Q: What does r2SCAN give for CdHg2Mg2S4Se in Imm2?
A: The density is 6.283 g/cm³, the mean nearest-neighbor separation is 2.665 Å, the a is 3.857 Å, the lattice parameter b is 5.416 Å, the unit-cell edge length c is 19.47 Å and the average bond length from Cd to its 6 closest atoms is 2.756 Å.

Q: What does r2SCAN give for HgAuCu4Sb2S8 in Amm2?
A: The density is 5.609 g/cm³, the mean nearest-neighbor separation is 2.346 Å, the a is 7.862 Å, the lattice parameter b is 7.883 Å, the unit-cell edge length c is 11.00 Å and the average bond length from Au to its 4 closest atoms is 2.486 Å.

Q: What does r²SCAN+D3(BJ) give for HfTi2TaS2Te5Se in Pm?
A: The density is 6.627 g/cm³, the mean nearest-neighbor separation is 2.603 Å, the a is 9.013 Å, the lattice parameter b is 3.642 Å, the unit-cell edge length c is 9.442 Å and the angle β between the conventional lattice vectors a and c is 92.07 °.

Task: estimate the r2SCAN result for YSc2InN in P4/mmm.
Answer: density 5.286 g/cm³, mean nearest-neighbor separation 2.466 Å, average bond length from Sc to its 2 closest atoms 2.256 Å and average bond length from Y to its 2 closest atoms 2.374 Å

Q: What does r2SCAN give for K4AuBr2Cl in P2/m?
A: The density is 3.243 g/cm³, the mean nearest-neighbor separation is 3.247 Å, the a is 8.013 Å, the lattice parameter b is 4.616 Å, the unit-cell edge length c is 8.050 Å and the angle β between the conventional lattice vectors a and c is 109.3 °.

Q: What does PBEsol give for Co2Ni3Pd3 in P2/m?
A: The density is 10.52 g/cm³, the mean nearest-neighbor separation is 2.514 Å, the a is 4.396 Å, the lattice parameter b is 2.616 Å, the unit-cell edge length c is 8.607 Å and the angle β between the conventional lattice vectors a and c is 102.2 °.

Task: estimate the HSE06 result for Ba6SbAsCl2Br4 in I4/mmm.
Answer: density 3.985 g/cm³, mean nearest-neighbor separation 3.289 Å, a 9.358 Å, unit-cell edge length c 13.43 Å, average bond length from As to its 6 closest atoms 3.261 Å and average bond length from Sb to its 6 closest atoms 3.388 Å

Q: What does PBEsol give for Pb2CrReO6 in Fm-3m (remark: doubtful)?
A: The density is 10.39 g/cm³, the mean nearest-neighbor separation is 2.114 Å, the a is 7.823 Å and the average bond length from Pb to its 12 closest atoms is 2.766 Å.

Q: What does HSE06 give for BiLaO3 in R3c?
A: The density is 7.447 g/cm³, the mean nearest-neighbor separation is 2.206 Å, the a is 6.341 Å, the unit-cell edge length c is 15.21 Å and the average bond length from La to its 6 closest atoms is 2.440 Å.

Task: estimate the HSE06+D3 result for Pd3NiS8 in R-3m.
Answer: density 4.648 g/cm³, mean nearest-neighbor separation 2.292 Å, a 6.873 Å, unit-cell edge length c 16.62 Å and average bond length from Pd to its 6 closest atoms 2.358 Å

Task: estimate the PBEsol result for bismuth scandium oxide in R3c.
Answer: density 7.420 g/cm³, mean nearest-neighbor separation 2.106 Å, a 5.718 Å, unit-cell edge length c 14.32 Å and average bond length from Sc to its 6 closest atoms 2.117 Å

Q: What does r2SCAN give for Sr4RuO6 in R-3c?
A: The density is 5.557 g/cm³, the mean nearest-neighbor separation is 2.231 Å, the a is 9.806 Å, the unit-cell edge length c is 11.79 Å and the average bond length from Ru to its 6 closest atoms is 2.047 Å.

Q: What does r2SCAN give for Lu2V3O8 in C2/m?
A: The density is 6.931 g/cm³, the mean nearest-neighbor separation is 2.005 Å, the a is 10.90 Å, the lattice parameter b is 5.847 Å, the unit-cell edge length c is 5.059 Å and the angle β between the conventional lattice vectors a and c is 110.4 °.

Task: estimate the r2SCAN result for Ge2Sn3SiC6 in P1.
Answer: density 5.978 g/cm³, mean nearest-neighbor separation 1.839 Å, a 5.760 Å, lattice parameter b 5.845 Å, unit-cell edge length c 6.034 Å and average bond length from Si to its 2 closest atoms 1.943 Å

Task: estimate the r²SCAN+rVV10 result for Sn3GeTe4 in Amm2.
Answer: density 6.249 g/cm³, mean nearest-neighbor separation 2.903 Å, a 6.230 Å, lattice parameter b 6.241 Å, unit-cell edge length c 12.84 Å and average bond length from Ge to its 6 closest atoms 3.100 Å

Q: What does PBEsol give for HfScMn4Al8 in P4/mmm?
A: The density is 5.313 g/cm³, the mean nearest-neighbor separation is 2.561 Å, the a is 6.377 Å, the unit-cell edge length c is 5.065 Å, the average bond length from Sc to its 4 closest atoms is 2.713 Å and the average bond length from Hf to its 4 closest atoms is 2.701 Å.

Task: estimate the HSE06 result for Ba4Na4SeS3F4 in I4mm.
Answer: density 4.019 g/cm³, mean nearest-neighbor separation 2.713 Å, a 6.138 Å, unit-cell edge length c 19.57 Å, average bond length from Se to its 4 closest atoms 2.856 Å and average bond length from S to its 4 closest atoms 2.774 Å

Q: What does HSE06 give for NaAg3ZrSe2S2 in Cmm2?
A: The density is 4.500 g/cm³, the mean nearest-neighbor separation is 2.559 Å, the a is 8.753 Å, the lattice parameter b is 8.908 Å, the unit-cell edge length c is 6.246 Å and the average bond length from Se to its 5 closest atoms is 2.723 Å.

Q: What does PBEsol give for Fe3Co6NiPd5 in Cm?
A: The density is 10.07 g/cm³, the mean nearest-neighbor separation is 2.470 Å, the a is 4.510 Å, the lattice parameter b is 7.803 Å, the unit-cell edge length c is 10.55 Å and the angle β between the conventional lattice vectors a and c is 99.05 °.

Task: estimate the r2SCAN result for ordered Pt3Si0.75Ge0.25 in Cm.
Answer: density 17.23 g/cm³, mean nearest-neighbor separation 2.397 Å, a 7.906 Å, lattice parameter b 7.865 Å, unit-cell edge length c 7.752 Å and angle β between the conventional lattice vectors a and c 92.40 °

Q: What does HSE06 give for KNa2YBrCl5 in P1?
A: The density is 2.414 g/cm³, the mean nearest-neighbor separation is 2.729 Å, the a is 7.179 Å, the lattice parameter b is 7.223 Å, the unit-cell edge length c is 7.727 Å and the average bond length from Cl to its 4 closest atoms is 2.885 Å.

Q: What does r2SCAN give for Hf3Zr3Zn2O2 in Cm?
A: The density is 9.752 g/cm³, the mean nearest-neighbor separation is 2.372 Å, the a is 11.10 Å, the lattice parameter b is 3.380 Å, the unit-cell edge length c is 8.825 Å and the angle β between the conventional lattice vectors a and c is 90.05 °.

Task: estimate the HSE06 result for AgAuO3 in Cc.
Answer: density 9.014 g/cm³, mean nearest-neighbor separation 1.961 Å, a 3.866 Å, lattice parameter b 12.83 Å, unit-cell edge length c 5.528 Å and angle β between the conventional lattice vectors a and c 108.6 °

Task: estimate the PBEsol result for ScFeSi in P-62m.
Answer: density 5.064 g/cm³, mean nearest-neighbor separation 2.478 Å, a 6.569 Å, unit-cell edge length c 3.393 Å and average bond length from Fe to its 4 closest atoms 2.435 Å